HISS gives a V_O+NH defect near the interface of a-SiO2 on β-Ga2O3(-201) (1.0 Å from interface 1 on the β-Ga2O3 side) (remark: one site in one model; the passivant doesn't stay bonded at the defect; includes a wider rearrangement of the stack; an unsure charge correction; the same calculation in HSE06 missed its lab check) an E(+6/0) − EV(β-Ga2O3) of 2.18 eV.
r2SCAN gives an O vacancy with 2 N in place of 2 O beside it near the interface of amorphous Al2O3 on β-Ga2O3(-201) (1.1 Å into the β-Ga2O3 from interface 1) (remark: one site in one model; a metastable level in HSE06; the same calculation in HSE06 missed its lab check) an E(0/-1) − EV(β-Ga2O3) of 2.28 eV and an E(-1/-2) − EV(β-Ga2O3) of 2.36 eV.